* hydroxylated monoclinic HfO2(-111), with 2.3 terminal OH and 2.3 bridging OH per nm², Co atom (bonded to N and 3 C) of intact adsorbed Co(CO)3(NO), coverage 0.76 per nm²: r2SCAN+rVV10 (remark: a bond of the surface opens) r(Co-N) 1.63 Å, minimum bond distance r_min(Co–C) 1.73 Å, maximum Co–C bond length 1.90 Å, vertical distance above the highest heavy atom of the adsorbate-free surface 1.5 Å